First-principles data

Task: estimate the ωB97M-V//ωB97X-D3(BJ) result for gaseous SeHPh (name: hydrido(phenyl)selenium).
Answer: Se(4p) character of the hole left by vertical ionisation 57 %, C(2p) character of the hole left by vertical ionisation 42 % and RMS radius of the vertically ionized orbital 2.3 Å

Q: What does ωB97M-V//ωB97X-D3(BJ) give for gaseous SeMe(CF3) (name: methyl(trifluoromethyl)selenium)?
A: The Se(4p) character of the hole left by vertical ionisation is 91 % and the RMS radius of the vertically ionized orbital is 1.5 Å.

Task: estimate the ωB97M-V//ωB97X-D3(BJ) result for gaseous SeH(tBu) (name: (tert-butyl)hydridoselenium).
Answer: Se(4p) character of the hole left by vertical ionisation 95 % and RMS radius of the vertically ionized orbital 1.5 Å

Task: estimate the ωB97M-V//ωB97X-D3(BJ) result for gaseous Se(OMe)2 (name: dimethoxoselenium).
Answer: Se(4p) character of the hole left by vertical ionisation 83 %, O(2p) character of the hole left by vertical ionisation 11 % and RMS radius of the vertically ionized orbital 1.5 Å